At the SCAN0 level, Ga3AlAs3Sb [Cm] shows an onset of strong absorption (10 per μm) of 3.024 eV, a reflectance at 589 nm of 29.41 %, a refractive index at 589 nm of 3.367, an extinction coefficient at 589 nm of 0.096, a refractive index at 193 nm of 1.851 and an extinction coefficient at 193 nm of 2.944. At the PBEsol level, Ge2Mg2Se3Te [Cm] shows an onset of strong absorption (10 per μm) of 1.396 eV, a reflectance at 589 nm of 56.85 %, a refractive index at 589 nm of 4.779, an extinction coefficient at 589 nm of 3.302, a refractive index at 193 nm of 1.670 and an extinction coefficient at 193 nm of 2.070. According to PBEsol, a Cd(Ti) center in LiNbO3-type MgTiO3 [R3c] (1 in 8) has an onset of strong absorption (10 per μm) of 0.595 eV, a reflectance at 589 nm of 11.97 %, a refractive index at 589 nm of 2.051, an extinction coefficient at 589 nm of 0.108, a refractive index at 193 nm of 2.309 and an extinction coefficient at 193 nm of 1.026. According to DD-r²SCANH, pyrochlore Lu2Ti2O7 has an onset of strong absorption (10 per μm) of 4.900 eV, a reflectance at 589 nm of 14.38 %, a refractive index at 589 nm of 2.222, an extinction coefficient at 589 nm of 0.000, a refractive index at 193 nm of 2.007 and an extinction coefficient at 193 nm of 1.127. At the r²SCAN level, In2AlPAs2 [Pm] shows an onset of strong absorption (10 per μm) of 2.322 eV, a reflectance at 589 nm of 32.74 %, a refractive index at 589 nm of 3.642, an extinction coefficient at 589 nm of 0.336, a refractive index at 193 nm of 1.429 and an extinction coefficient at 193 nm of 2.603. According to PBE0, CsRbLiSb [P21/m] has an onset of strong absorption (10 per μm) of 2.725 eV, a reflectance at 589 nm of 20.62 %, a refractive index at 589 nm of 2.664, an extinction coefficient at 589 nm of 0.001, a refractive index at 193 nm of 1.009 and an extinction coefficient at 193 nm of 1.115. According to PBEsol, SrTeV2O8 [C2/m] has an onset of strong absorption (10 per μm) of 2.086 eV, a reflectance at 589 nm of 26.53 %, a refractive index at 589 nm of 3.024 and a refractive index at 193 nm of 2.086. At the HLE17 level, Ca3V2O8 (calcium vanadium oxide) [R-3m] shows an onset of strong absorption (10 per μm) of 3.796 eV, a reflectance at 589 nm of 13.73 %, a refractive index at 589 nm of 2.177, an extinction coefficient at 589 nm of 0.000, a refractive index at 193 nm of 2.281 and an extinction coefficient at 193 nm of 0.996. As measured, Ca3V2O8 (R3c) has a refractive index of 1.89 (single crystal). At the HSE12 level, SnGe6Si [I-4] shows an onset of strong absorption (10 per μm) of 2.075 eV, a reflectance at 589 nm of 43.64 %, a refractive index at 589 nm of 4.834, an extinction coefficient at 589 nm of 0.522, a refractive index at 193 nm of 1.153 and an extinction coefficient at 193 nm of 3.009. At the DD-RSH-CAM level, MgGa2SnN4 [Pmm2] shows an onset of strong absorption (10 per μm) of 3.408 eV, a reflectance at 589 nm of 18.17 %, a refractive index at 589 nm of 2.477, an extinction coefficient at 589 nm of 0.135, a refractive index at 193 nm of 2.655 and an extinction coefficient at 193 nm of 0.924. According to r²SCAN, BaSnS3 (barium tin sulfide) [Pnma] has an onset of strong absorption (10 per μm) of 2.828 eV, a reflectance at 589 nm of 22.58 %, a refractive index at 589 nm of 2.795, an extinction coefficient at 589 nm of 0.196, a refractive index at 193 nm of 2.133 and an extinction coefficient at 193 nm of 2.267. According to MS1, MgTe [Fm-3m] has an onset of strong absorption (10 per μm) of 2.839 eV, a reflectance at 589 nm of 27.61 %, a refractive index at 589 nm of 3.215, an extinction coefficient at 589 nm of 0.000, a refractive index at 193 nm of 1.587 and an extinction coefficient at 193 nm of 2.770. According to r²SCAN+D3(BJ), SiSTe [P21/c] has an onset of strong absorption (10 per μm) of 2.702 eV, a reflectance at 589 nm of 23.01 %, a refractive index at 589 nm of 2.844, an extinction coefficient at 589 nm of 0.001, a refractive index at 193 nm of 2.231 and an extinction coefficient at 193 nm of 1.771. According to HSE06, HfTi2SiO8 [Cmmm] has an onset of strong absorption (10 per μm) of 4.443 eV, a reflectance at 589 nm of 14.87 %, a refractive index at 589 nm of 2.255, an extinction coefficient at 589 nm of 0.000, a refractive index at 193 nm of 1.915 and an extinction coefficient at 193 nm of 0.861. According to HSE06, BaTiAs2O8 [P-3] has an onset of strong absorption (10 per μm) of 4.982 eV, a reflectance at 589 nm of 9.479 %, a refractive index at 589 nm of 1.890, an extinction coefficient at 589 nm of 0.000, a refractive index at 193 nm of 1.922 and an extinction coefficient at 193 nm of 0.442. At the r²SCAN level, T-YTaO4 [I41/a] shows an onset of strong absorption (10 per μm) of 5.354 eV, a reflectance at 589 nm of 13.37 %, a refractive index at 589 nm of 2.153, an extinction coefficient at 589 nm of 0.000, a refractive index at 193 nm of 2.447 and an extinction coefficient at 193 nm of 0.977. According to evGW0@PBEsol, Sb2OS2 [Cmc21] has an onset of strong absorption (10 per μm) of 2.271 eV, a reflectance at 589 nm of 35.34 %, a refractive index at 589 nm of 3.919, an extinction coefficient at 589 nm of 0.215, a refractive index at 193 nm of 1.438 and an extinction coefficient at 193 nm of 2.162. Experimentally, Sb2OS2 (kermesite, P-1) has a refractive index of 2.75 (at 589 nm, anisotropic crystal). According to M11, K2LiAgTiS4 [P1] has an onset of strong absorption (10 per μm) of 5.859 eV, a reflectance at 589 nm of 8.196 %, a refractive index at 589 nm of 1.802, an extinction coefficient at 589 nm of 0.000, a refractive index at 193 nm of 2.004 and an extinction coefficient at 193 nm of 0.030. At the DD-RSH-CAM level, PbNb2V2O11 (lead niobium vanadium oxide) [R-3m] shows an onset of strong absorption (10 per μm) of 5.225 eV, a reflectance at 589 nm of 12.69 %, a refractive index at 589 nm of 2.107, an extinction coefficient at 589 nm of 0.000, a refractive index at 193 nm of 2.890 and an extinction coefficient at 193 nm of 1.302. At the PBEsol level, BaAu2SiS2Se2 [P21212] shows an onset of strong absorption (10 per μm) of 2.379 eV, a reflectance at 589 nm of 30.84 %, a refractive index at 589 nm of 3.481, an extinction coefficient at 589 nm of 0.232, a refractive index at 193 nm of 1.939 and an extinction coefficient at 193 nm of 1.909. According to TASK, Na2Cd2PSb [Cm] has an onset of strong absorption (10 per μm) of 2.272 eV, a reflectance at 589 nm of 29.43 %, a refractive index at 589 nm of 3.337, an extinction coefficient at 589 nm of 0.321, a refractive index at 193 nm of 1.200 and an extinction coefficient at 193 nm of 2.195. At the HSEsol level, SrCaAg4Ge2S8 [P222] shows an onset of strong absorption (10 per μm) of 3.197 eV, a reflectance at 589 nm of 20.63 %, a refractive index at 589 nm of 2.664, an extinction coefficient at 589 nm of 0.013, a refractive index at 193 nm of 2.432 and an extinction coefficient at 193 nm of 1.520. According to r²SCAN, LiCu3Cl4 (lithium copper chloride) [I-42m] has an onset of strong absorption (10 per μm) of 4.038 eV, a reflectance at 589 nm of 11.60 %, a refractive index at 589 nm of 2.028, an extinction coefficient at 589 nm of 0.084, a refractive index at 193 nm of 2.239 and an extinction coefficient at 193 nm of 0.652. According to revTPSS, SnGeSe2Te2 [P1] has an onset of strong absorption (10 per μm) of 1.416 eV, a reflectance at 589 nm of 35.87 %, a refractive index at 589 nm of 3.230, an extinction coefficient at 589 nm of 1.502, a refractive index at 193 nm of 1.385 and an extinction coefficient at 193 nm of 1.940.